Calculated properties

BaTiS₄ (C2/c)
functional: r2SCAN+rVV10 shifted to the HSE06 gap
zero-frequency electronic refractive index: 2.41
high-frequency dielectric constant ε_∞: 5.80
refractive index at 589 nm: 2.67
Δn(λ → ∞): 0.259
birefringence (λ = 589 nm): 0.361
E_onset (direct absorption, α = 1/μm): 2.44 eV

Li2NpS3 (C2/m)
functional: r2SCAN shifted to the HSE06 gap
zero-frequency electronic refractive index: 2.37
high-frequency dielectric constant ε_∞: 5.62
refractive index at 589 nm: 2.54
Δn(λ → ∞): 0.130
birefringence (λ = 589 nm): 0.192
E_onset (direct absorption, α = 1/μm): 2.62 eV

CaSbO₂I (P2₁/m)
functional: r2SCAN shifted to the HSE06 gap
zero-frequency electronic refractive index: 2.10
high-frequency dielectric constant ε_∞: 4.43
refractive index at 589 nm: 2.18
Δn(λ → ∞): 0.093
birefringence (λ = 589 nm): 0.112
Abbe number: 20

KAgPdF₆ (P312)
functional: r2SCAN shifted to the HSE06 gap
zero-frequency electronic refractive index: 1.68
high-frequency dielectric constant ε_∞: 2.84
refractive index at 589 nm: 1.80
Δn(λ → ∞): 0.166
birefringence (λ = 589 nm): 0.290
Abbe number: 4.4

Pa₂SnS₆ (C2/c)
functional: r2SCAN+rVV10 shifted to the HSE06 gap
zero-frequency electronic refractive index: 2.73
high-frequency dielectric constant ε_∞: 7.44
refractive index at 589 nm: 3.17
Δn(λ → ∞): 0.177
birefringence (λ = 589 nm): 0.268
E_onset (direct absorption, α = 1/μm): 2.29 eV

NaBa₄Re₃O₁₂ (Im3̄m)
functional: r2SCAN shifted to the HSE06 gap
zero-frequency electronic refractive index: 3.33
high-frequency dielectric constant ε_∞: 11.1
refractive index at 589 nm: 2.81
E_onset (direct absorption, α = 1/μm): 1.60 eV
calculated optical absorption onset relative to E_g: 0.03 eV
E_onset (direct absorption, α = 10/μm): 1.63 eV

CuCdCl₄·4H₂O (P1̄)
functional: r2SCAN+rVV10 shifted to the HSE06 gap
zero-frequency electronic refractive index: 1.69
high-frequency dielectric constant ε_∞: 2.87
refractive index at 589 nm: 1.72
Δn(λ → ∞): 0.124
birefringence (λ = 589 nm): 0.142
Abbe number: 38

Rb2NaHfOF5 (I4mm)
functional: r2SCAN shifted to the HSE06 gap
zero-frequency electronic refractive index: 1.52
high-frequency dielectric constant ε_∞: 2.32
refractive index at 589 nm: 1.54
Δn(λ → ∞): 0.072
birefringence (λ = 589 nm): 0.077
Abbe number: 72

LaSbS₃ (Pnma)
functional: r2SCAN shifted to the HSE06 gap
zero-frequency electronic refractive index: 3.15
high-frequency dielectric constant ε_∞: 9.94
refractive index at 589 nm: 3.76
Δn(λ → ∞): 0.274
birefringence (λ = 589 nm): 0.317
E_onset (direct absorption, α = 1/μm): 1.82 eV

LiAgCl₂ (I4̄2d)
functional: r2SCAN shifted to the HSE06 gap
zero-frequency electronic refractive index: 1.72
high-frequency dielectric constant ε_∞: 2.96
refractive index at 589 nm: 1.75
Δn(λ → ∞): 0.016
birefringence (λ = 589 nm): 0.017
Abbe number: 37

KCoRhF₆ (P312)
functional: r2SCAN+U shifted to the HSE06 gap
zero-frequency electronic refractive index: 1.52
high-frequency dielectric constant ε_∞: 2.31
refractive index at 589 nm: 1.54
Δn(λ → ∞): 0.047
birefringence (λ = 589 nm): 0.052
Abbe number: 48

Ca(XeF₂)₄(AsF₆)₂ (P2₁)
functional: r2SCAN+rVV10 shifted to the HSE06 gap
zero-frequency electronic refractive index: 1.55
high-frequency dielectric constant ε_∞: 2.41
refractive index at 589 nm: 1.57
Δn(λ → ∞): 0.068
birefringence (λ = 589 nm): 0.073
Abbe number: 43

HSCl7 (P-1)
functional: r2SCAN+rVV10 shifted to the HSE06 gap
zero-frequency electronic refractive index: 2.01
high-frequency dielectric constant ε_∞: 4.03
refractive index at 589 nm: 2.12
Δn(λ → ∞): 0.441
birefringence (λ = 589 nm): 0.518
Abbe number: 11

CaNiSnO(PO₄)₂ (Pnma)
functional: r2SCAN+U shifted to the HSE06 gap
zero-frequency electronic refractive index: 1.70
high-frequency dielectric constant ε_∞: 2.88
refractive index at 589 nm: 1.71
Δn(λ → ∞): 0.028
birefringence (λ = 589 nm): 0.029
Abbe number: 55

KMoF₆ (Immm)
functional: r2SCAN+U shifted to the HSE06 gap
zero-frequency electronic refractive index: 1.41
high-frequency dielectric constant ε_∞: 1.99
refractive index at 589 nm: 1.43
Δn(λ → ∞): 0.012
birefringence (λ = 589 nm): 0.010
E_onset (direct absorption, α = 1/μm): 5.75 eV

C13H15N3O2 (P21/m)
functional: r2SCAN+rVV10 shifted to the HSE06 gap
zero-frequency electronic refractive index: 1.74
high-frequency dielectric constant ε_∞: 3.02
refractive index at 589 nm: 1.78
Δn(λ → ∞): 0.285
birefringence (λ = 589 nm): 0.322
E_onset (direct absorption, α = 1/μm): 4.20 eV

Rb₂TcBr₆ (Fm3̄m)
functional: r2SCAN+rVV10 shifted to the HSE06 gap
zero-frequency electronic refractive index: 2.06
high-frequency dielectric constant ε_∞: 4.23
refractive index at 589 nm: 2.21
E_onset (direct absorption, α = 1/μm): 2.92 eV
calculated optical absorption onset relative to E_g: 0.33 eV
E_onset (direct absorption, α = 10/μm): 3.00 eV

CsCu₃O₂ (P3̄m1)
functional: r2SCAN shifted to the HSE06 gap
zero-frequency electronic refractive index: 2.04
high-frequency dielectric constant ε_∞: 4.14
refractive index at 589 nm: 2.17
Δn(λ → ∞): 0.319
birefringence (λ = 589 nm): 0.434
Abbe number: 9.1

AgVF₆ (R3̄)
functional: r2SCAN shifted to the HSE06 gap
zero-frequency electronic refractive index: 2.09
high-frequency dielectric constant ε_∞: 4.36
refractive index at 589 nm: 3.00
Δn(λ → ∞): 0.106
birefringence (λ = 589 nm): 0.230
E_onset (direct absorption, α = 1/μm): 2.21 eV

K2PuSbTe4 (P2/m)
functional: r2SCAN+rVV10 shifted to the HSE06 gap
zero-frequency electronic refractive index: 2.87
high-frequency dielectric constant ε_∞: 8.25
refractive index at 589 nm: 3.11
Δn(λ → ∞): 0.398
birefringence (λ = 589 nm): 0.656
E_onset (direct absorption, α = 1/μm): 1.86 eV

LiMg₆ScO₈ (P4/mmm)
functional: r2SCAN shifted to the HSE06 gap
zero-frequency electronic refractive index: 1.74
high-frequency dielectric constant ε_∞: 3.04
refractive index at 589 nm: 1.76
Δn(λ → ∞): 0.010
birefringence (λ = 589 nm): 0.012
Abbe number: 58

KAg2NbBr8 (P-1)
functional: r2SCAN+rVV10 shifted to the HSE06 gap
zero-frequency electronic refractive index: 2.49
high-frequency dielectric constant ε_∞: 6.21
refractive index at 589 nm: 2.48
Δn(λ → ∞): 0.340
birefringence (λ = 589 nm): 0.701
E_onset (direct absorption, α = 1/μm): 0.95 eV

Fr₃GaO₃ (C2/m)
functional: r2SCAN+rVV10 shifted to the HSE06 gap
zero-frequency electronic refractive index: 1.89
high-frequency dielectric constant ε_∞: 3.57
refractive index at 589 nm: 1.93
Δn(λ → ∞): 0.049
birefringence (λ = 589 nm): 0.056
Abbe number: 28

NaNpWO₄(SO₄) (C2)
functional: r2SCAN shifted to the HSE06 gap
zero-frequency electronic refractive index: 1.90
high-frequency dielectric constant ε_∞: 3.60
refractive index at 589 nm: 1.94
Δn(λ → ∞): 0.059
birefringence (λ = 589 nm): 0.082
Abbe number: 21